First-principles data

monoclinic NiMn₂Se₄ (C2/m) was studied in DFT (r2SCAN), where its ωp equals 2.74 eV, its vF,rms equals 4.18 ×10⁵ m/s, its bulk resistivity × electron mean free path equals 29.3 ×10⁻¹⁶ Ω m², its lowest plasma frequency ωp equals 2.61 eV, its largest intraband plasma frequency equals 2.83 eV and its resistivity × MFP along the best axis equals 27.0 ×10⁻¹⁶ Ω m².
Within DFT (r2SCAN), tetragonal WNi₂Cu (P4/mmm) is found to have an ωp of 5.57 eV, a vF,rms of 5.23 ×10⁵ m/s, a bulk resistivity × electron mean free path of 9.10 ×10⁻¹⁶ Ω m², a lowest plasma frequency ωp of 5.21 eV, a largest intraband plasma frequency of 5.74 eV and a resistivity × MFP along the best axis of 8.59 ×10⁻¹⁶ Ω m².
hexagonal La₆AlSb₂ (P-62m) was studied in r2SCAN+rVV10, where its ωp equals 1.54 eV, its vF,rms equals 2.38 ×10⁵ m/s, its bulk resistivity × electron mean free path equals 57.4 ×10⁻¹⁶ Ω m², its lowest plasma frequency ωp equals 1.21 eV, its largest intraband plasma frequency equals 2.05 eV and its resistivity × MFP along the best axis equals 35.9 ×10⁻¹⁶ Ω m².
Within DFT (r2SCAN), monoclinic HfZrTiNi₄As₄ (Pm) is found to have an ωp of 1.10 eV, a vF,rms of 1.89 ×10⁵ m/s, a bulk resistivity × electron mean free path of 87.0 ×10⁻¹⁶ Ω m², a lowest plasma frequency ωp of 0.91 eV, a largest intraband plasma frequency of 1.20 eV and a resistivity × MFP along the best axis of 74.4 ×10⁻¹⁶ Ω m².
Zn3Al4 (P6/mmm) was studied in DFT (r2SCAN), where its ωp equals 9.42 eV, its vF,rms equals 12.9 ×10⁵ m/s, its bulk resistivity × electron mean free path equals 7.55 ×10⁻¹⁶ Ω m², its lowest plasma frequency ωp equals 8.95 eV, its largest intraband plasma frequency equals 10.30 eV and its resistivity × MFP along the best axis equals 6.67 ×10⁻¹⁶ Ω m².
Within r2SCAN+U, orthorhombic NiRhO₂ (Pmmm) is found to have an ωp of 4.12 eV, a vF,rms of 3.92 ×10⁵ m/s, a bulk resistivity × electron mean free path of 14.3 ×10⁻¹⁶ Ω m², a lowest plasma frequency ωp of 1.87 eV, a largest intraband plasma frequency of 6.41 eV and a resistivity × MFP along the best axis of 7.84 ×10⁻¹⁶ Ω m².
Within DFT (r2SCAN), tetragonal Nb₅Cr₄Mn (P4/mmm) is found to have an ωp of 5.87 eV, a vF,rms of 5.03 ×10⁵ m/s, a bulk resistivity × electron mean free path of 7.84 ×10⁻¹⁶ Ω m², a lowest plasma frequency ωp of 5.06 eV, a largest intraband plasma frequency of 6.24 eV and a resistivity × MFP along the best axis of 6.84 ×10⁻¹⁶ Ω m².
Within DFT (r2SCAN), tetragonal Mo₂FePt (P4/mmm) is found to have an ωp of 5.23 eV, a vF,rms of 4.59 ×10⁵ m/s, a bulk resistivity × electron mean free path of 8.87 ×10⁻¹⁶ Ω m², a lowest plasma frequency ωp of 4.54 eV, a largest intraband plasma frequency of 5.55 eV and a resistivity × MFP along the best axis of 8.07 ×10⁻¹⁶ Ω m².
Within DFT (r2SCAN), LaCo2C2 (I4/mmm) is found to have an ωp of 4.34 eV, a vF,rms of 4.61 ×10⁵ m/s, a bulk resistivity × electron mean free path of 12.5 ×10⁻¹⁶ Ω m², a lowest plasma frequency ωp of 3.48 eV, a largest intraband plasma frequency of 4.72 eV and a resistivity × MFP along the best axis of 11.0 ×10⁻¹⁶ Ω m².
CaY5Rh6 (Immm) was studied in DFT (r2SCAN), where its ωp equals 4.84 eV, its vF,rms equals 7.05 ×10⁵ m/s, its bulk resistivity × electron mean free path equals 15.4 ×10⁻¹⁶ Ω m², its lowest plasma frequency ωp equals 4.67 eV, its largest intraband plasma frequency equals 4.94 eV and its resistivity × MFP along the best axis equals 14.9 ×10⁻¹⁶ Ω m².
orthorhombic ErPd₂Si (Pnma) was studied in DFT (r2SCAN), where its ωp equals 2.49 eV, its vF,rms equals 3.62 ×10⁵ m/s, its bulk resistivity × electron mean free path equals 30.8 ×10⁻¹⁶ Ω m², its lowest plasma frequency ωp equals 2.01 eV, its largest intraband plasma frequency equals 3.05 eV and its resistivity × MFP along the best axis equals 21.4 ×10⁻¹⁶ Ω m².
Within DFT (r2SCAN), trigonal BaMgPd₂Ga₂ (P-3m1) is found to have an ωp of 4.87 eV, a vF,rms of 6.16 ×10⁵ m/s, a bulk resistivity × electron mean free path of 14.3 ×10⁻¹⁶ Ω m², a lowest plasma frequency ωp of 1.96 eV, a largest intraband plasma frequency of 5.81 eV and a resistivity × MFP along the best axis of 10.6 ×10⁻¹⁶ Ω m².
Within DFT (r2SCAN), rhombohedral Y₂Rh₃Ge (R-3m) is found to have an ωp of 4.36 eV, a vF,rms of 4.97 ×10⁵ m/s, a bulk resistivity × electron mean free path of 13.5 ×10⁻¹⁶ Ω m², a lowest plasma frequency ωp of 3.48 eV, a largest intraband plasma frequency of 5.74 eV and a resistivity × MFP along the best axis of 8.19 ×10⁻¹⁶ Ω m².
Within r2SCAN+rVV10, Ag3TiSe4 (P-43m) is found to have an ωp of 2.04 eV, a vF,rms of 2.81 ×10⁵ m/s and a bulk resistivity × electron mean free path of 34.1 ×10⁻¹⁶ Ω m².
YRhBi (P-62m) was studied in DFT (r2SCAN), where its ωp equals 2.29 eV, its vF,rms equals 2.93 ×10⁵ m/s, its bulk resistivity × electron mean free path equals 30.4 ×10⁻¹⁶ Ω m², its lowest plasma frequency ωp equals 1.98 eV, its largest intraband plasma frequency equals 2.81 eV and its resistivity × MFP along the best axis equals 20.5 ×10⁻¹⁶ Ω m².
tetragonal NbCuGe (I4/mmm) was studied in DFT (r2SCAN), where its ωp equals 3.15 eV, its vF,rms equals 5.01 ×10⁵ m/s, its bulk resistivity × electron mean free path equals 25.8 ×10⁻¹⁶ Ω m², its lowest plasma frequency ωp equals 2.82 eV, its largest intraband plasma frequency equals 3.30 eV and its resistivity × MFP along the best axis equals 22.2 ×10⁻¹⁶ Ω m².
tetragonal Zr₂RuCu (P4/mmm) was studied in DFT (r2SCAN), where its ωp equals 5.04 eV, its vF,rms equals 4.80 ×10⁵ m/s, its bulk resistivity × electron mean free path equals 9.91 ×10⁻¹⁶ Ω m², its lowest plasma frequency ωp equals 4.82 eV, its largest intraband plasma frequency equals 5.45 eV and its resistivity × MFP along the best axis equals 8.72 ×10⁻¹⁶ Ω m².
rhombohedral Cu₃Ag (R-3m) was studied in DFT (r2SCAN), where its ωp equals 8.64 eV, its vF,rms equals 11.6 ×10⁵ m/s, its bulk resistivity × electron mean free path equals 7.76 ×10⁻¹⁶ Ω m², its lowest plasma frequency ωp equals 8.02 eV, its largest intraband plasma frequency equals 8.93 eV and its resistivity × MFP along the best axis equals 7.12 ×10⁻¹⁶ Ω m².
hexagonal Zr₇Bi₂ (P-62m) was studied in DFT (r2SCAN), where its ωp equals 1.85 eV, its vF,rms equals 2.18 ×10⁵ m/s, its bulk resistivity × electron mean free path equals 34.9 ×10⁻¹⁶ Ω m², its lowest plasma frequency ωp equals 1.71 eV, its largest intraband plasma frequency equals 2.09 eV and its resistivity × MFP along the best axis equals 27.1 ×10⁻¹⁶ Ω m².
Within DFT (r2SCAN), V₄AlC₃ MAX phase (P6₃/mmc) is found to have an ωp of 2.52 eV, a vF,rms of 2.55 ×10⁵ m/s, a bulk resistivity × electron mean free path of 21.8 ×10⁻¹⁶ Ω m², a lowest plasma frequency ωp of 1.56 eV, a largest intraband plasma frequency of 2.88 eV and a resistivity × MFP along the best axis of 17.3 ×10⁻¹⁶ Ω m².
Within DFT (r2SCAN), trigonal PdAgSn₂ (P-3m1) is found to have an ωp of 6.89 eV, a vF,rms of 10.6 ×10⁵ m/s, a bulk resistivity × electron mean free path of 11.3 ×10⁻¹⁶ Ω m², a lowest plasma frequency ωp of 5.64 eV, a largest intraband plasma frequency of 7.43 eV and a resistivity × MFP along the best axis of 10.0 ×10⁻¹⁶ Ω m².
cubic ordered Ta₀.₅Nb₀.₅ (Fd-3m) was studied in DFT (r2SCAN), where its ωp equals 8.69 eV, its vF,rms equals 6.32 ×10⁵ m/s and its bulk resistivity × electron mean free path equals 4.30 ×10⁻¹⁶ Ω m².
epsilon-NiIn was studied in DFT (r2SCAN), where its ωp equals 5.15 eV, its vF,rms equals 6.48 ×10⁵ m/s, its bulk resistivity × electron mean free path equals 13.3 ×10⁻¹⁶ Ω m², its lowest plasma frequency ωp equals 2.97 eV, its largest intraband plasma frequency equals 7.87 eV and its resistivity × MFP along the best axis equals 6.09 ×10⁻¹⁶ Ω m².
Ir3Zn (I4/mmm) was studied in DFT (r2SCAN), where its ωp equals 5.08 eV, its vF,rms equals 5.30 ×10⁵ m/s, its bulk resistivity × electron mean free path equals 10.8 ×10⁻¹⁶ Ω m², its lowest plasma frequency ωp equals 3.98 eV, its largest intraband plasma frequency equals 5.55 eV and its resistivity × MFP along the best axis equals 9.59 ×10⁻¹⁶ Ω m².